Na4Tl (I4/m) | r2SCAN | formation energy from the elements -0.08 eV/atom
Zn2TiON2 (Cmc21), (100) surface plane | r2SCAN | surface energy per unit area 1.23 J/m²
In3GaP4 (P-43m) | r2SCAN | formation energy from the elements -0.39 eV/atom
cementite-type Fe3B | r2SCAN | volume per atom 9.9 Å^3/atom
Pb3O2Se (Cmcm) | r2SCAN | magnetization M 0.00 μB/atom
LaMoO3 (Pnma), temperature: 300 | Boltzmann equation in r2SCAN+U (remark: without scattering by spins) | mean phonon thermal conductivity κph at 300 K calculated using r2SCAN with a Hubbard U correction 5.26 W m⁻¹ K⁻¹ | lattice thermal conductivity along the least conductive direction at 300 K (BTE, r2SCAN+U) 5.06 W m⁻¹ K⁻¹ | κ_lat anisotropy ratio (max/min) at 300 K from BTE calculations using r2SCAN with a Hubbard U correction 1.07
Cu2ZrSe2S (C2/m) | r2SCAN | bulk modulus B 55 GPa
Mg2GaPN4 (Pmn21), temperature: 300 | Boltzmann equation in PET-MAD, on a structure that the potential relaxed and DFT didn't | proportion of lattice thermal conductivity due to interband phonon tunnelling at 300 K (Boltzmann transport, machine-learned interatomic potential) 0.57 % | relative contribution of four-phonon processes to the scattering of heat-carrying modes at 300 K, from the Boltzmann transport equation with a machine-learned potential 1.8 % | mean free path above which phonons carry half of the heat at 300 K (Boltzmann transport, machine-learned potential) 172.2 nm | MLIP lattice thermal conductivity in the a direction at 300 K from the phonon BTE 41.65 W m⁻¹ K⁻¹ | MLIP-based phonon thermal conductivity in the b direction at 300 K from Boltzmann transport theory 32.17 W m⁻¹ K⁻¹ | phonon thermal conductivity along the c axis at 300 K from the BTE with an ML potential 46.14 W m⁻¹ K⁻¹
MgIr2 (Cmcm) | r2SCAN+rVV10 | unscreened plasma frequency along a 4.19 eV | b-axis plasma frequency 2.80 eV | ωp,c 4.11 eV | ωp (maximum over directions) 4.19 eV
chalcopyrite CuGaTe2 (I-42d), temperature: 300 | HSE06 | BTE-predicted c-direction phonon thermal conductivity κph at 300 K in HSE06 10.23 W m⁻¹ K⁻¹ [expt.: thermal conductivity = 0.064 W/(cm K) (chalcopyrite)]
La2Y2Rh3 (I213) | linear response in r2SCAN | r2SCAN electron-phonon coupling strength 0.63
Sc2O (I41/amd) | r2SCAN+rVV10 | spectral bandwidth of optical hyperbolicity 0.00 eV | chroma C* 3 | L* 73 | CIELAB a* -2 | CIE b* 2 | minimum principal-axis plasma energy ħω_p,min 2.35 eV